Simulation summary

compound; symmetry; system; theory; remark; result
IrCo5; Amm2, No. 38; -; r²SCAN+rVV10; -; "density of states within about 0.2 eV of the Fermi level 0.842 states/eV per atom; spin polarisation near the Fermi level -49.71 %; largest spin moment on one atom 1.940 μB"
NbPSe; Immm, No. 71; under uniaxial strain of +3% in the [010] direction; WC; -; density of states within about 0.2 eV of the Fermi level 0.531 states/eV per atom
In5Sn; C2/m; +0.75% biaxial strain in the (010) plane; GGA-PBE; -; "density of states within about 0.2 eV of the Fermi level 0.499 states/eV per atom; energy relative to the unstrained cell 0.288 meV/atom; mean in-plane stress, positive in tension 0.128 GPa"
Cd3B2Ge3C2; P-6m2, No. 187; P = 3 GPa; MS2; -; density of states within about 0.2 eV of the Fermi level 0.292 states/eV per atom
ordered Hf0.25Zr0.5Ti0.25N; Pmm2, No. 25; -; r2SCAN meta-GGA; -; density of states within about 0.2 eV of the Fermi level 0.354 states/eV per atom
Cu2SnHfO4; Cm; on the lattice of Cu2SnGeO4; LDA+U; -; density of states within about 0.2 eV of the Fermi level 0.162 states/eV per atom
Hg4PTe2Br; Pmm2, No. 25; at the lattice parameters of Cd4PTe2Br; GGA-PBEsol; doubtful; density of states within about 0.2 eV of the Fermi level 0.012 states/eV per atom
GeGa2S4; I-4m2; -; GGA-PBE; -; density of states within about 0.2 eV of the Fermi level 0.218 states/eV per atom
Ag8S; Immm, No. 71; relaxed from Immm; GGA-PBEsol; -; density of states within about 0.2 eV of the Fermi level 0.191 states/eV per atom
W4AlN5; I4/m, No. 87; P = 3 GPa; GGA-PBE; doubtful; density of states within about 0.2 eV of the Fermi level 0.210 states/eV per atom
TiTaNbN3; Imm2; +3.6% shear strain between [010] and [100]; GGA-PBE; -; density of states within about 0.2 eV of the Fermi level 0.423 states/eV per atom
tellurium (Te); Pm-3m, No. 221; +1.5% biaxial strain in (110), no Poisson relaxation; MS2; -; "density of states within about 0.2 eV of the Fermi level 0.575 states/eV per atom; energy relative to the unstrained cell 5.100 meV/atom; mean in-plane stress, positive in tension 1.837 GPa"
NbMo; Pm-3m, No. 221; at the lattice parameters of TaNb; GGA-PBE; -; "density of states within about 0.2 eV of the Fermi level 0.687 states/eV per atom; mean Fermi velocity 7.216 10⁵ m/s"
Sn2CGe; R3m, No. 160; uniaxial [1-100] strain of +2%, laterally clamped; GGA-PBEsol; -; "density of states within about 0.2 eV of the Fermi level 0.188 states/eV per atom; mean Fermi velocity 4.363 10⁵ m/s; energy relative to the unstrained cell 2.700 meV/atom; uniaxial stress, positive in tension 2.200 GPa"
HfSTe; P-6m2, No. 187; -; DFT-LDA; -; density of states within about 0.2 eV of the Fermi level 0.521 states/eV per atom
ZnGe2SiO5; P3m1, No. 156; -; DFT-LDA; -; density of states within about 0.2 eV of the Fermi level 0.103 states/eV per atom